DFT results

tetragonal Co1 Mo1 (P4/mmm, #123) by vdW-DF2 => density of states within about 0.2 eV of the Fermi level 0.756 states/eV per atom, mean Fermi velocity 4.733 10⁵ m/s
ZrNbV4 (F-43m), +1% uniaxial strain along [111], other dimensions held by DFT-r2SCAN => density of states within about 0.2 eV of the Fermi level 1.847 states/eV per atom, energy relative to the unstrained cell 0.884 meV/atom, uniaxial stress, positive in tension 1.550 GPa
tetragonal Ir1 Ni2 Pt1 Si2 (P4mm, #99) by DFT-r2SCAN => density 12.51 g/cm³, mean distance to the nearest neighbour 2.324 Å, lattice constant a 3.517 Å, lattice constant c 6.018 Å, mean distance from the Pt site to its 13 nearest neighbours 2.759 Å
monoclinic Al2 Ca2 Cd1 Ga2 Zn3 (C2, #5) by DFT-r2SCAN => density 4.890 g/cm³, mean distance to the nearest neighbour 2.674 Å, lattice constant a 5.870 Å, lattice constant b 11.38 Å, lattice constant c 5.922 Å, β of the conventional cell 91.00 °